Simulation summary

| Formula | System | Method | Remark | E_a from the adsorbed state [eV] | Saddle-point energy relative to the isolated reactants [eV] |
|---|---|---|---|---|---|
| Si(100) (2×1) reconstructed surface with every dimer atom capped by one H | reaction Si-H* + Ru(dmbd)(CO)3 → Si-Ru(CO)3(dmbd·H)* (Ru(dmbd)(CO)3 = tricarbonyl(2,3-dimethylbutadiene)ruthenium), 1.18 nm² supercell | rev-vdW-DF2//r²SCAN+rVV10 | r2SCAN+rVV10 missed its lab check on barriers; the saddle may be that of another motion | 1.42 | 0.91 |